Computed values

[transition-state theory on r²SCAN+rVV10 (no better than guessing on published processes)] bare TiN(100) surface relative to an amorphous Si3N4 surface with NH2 and NH densities of 4.3 and 4.3 nm⁻², initial uptake of (benzene)(1,3-cyclohexadiene)ruthenium with no inhibitor, p_precursor = 10 Pa (remark: this method missed its lab check on sticking probabilities; first steps on ideal surfaces, not a film's selectivity; one patch of a glass that a learned potential made; the limits are for a further step that takes 1 s or no time; the slab has a lower form; this approach missed its lab check on selectivity; uptake on Si3N4 may be too low; uptake on TiN(100) may be too high): lower limit of the base-10 logarithm of the rate of uptake on TiN(100) relative to that on Si3N4 at 150 °C = 15.7, lower limit of the base-10 logarithm of the rate of uptake on TiN(100) relative to that on Si3N4 at 250 °C = 13.6, lower limit of the base-10 logarithm of the rate of uptake on TiN(100) relative to that on Si3N4 at 350 °C = 12.2, upper limit of log10 of the uptake rate on TiN(100) over that on Si3N4 at 150 °C = 20.4, upper limit of log10 of the uptake rate on TiN(100) over that on Si3N4 at 250 °C = 20.2, upper limit of log10 of the uptake rate on TiN(100) over that on Si3N4 at 350 °C = 19.8